[HSE06] Mg3ZrSc2Pd6 [Immm]: volume per atom = 17.1 Å³/atom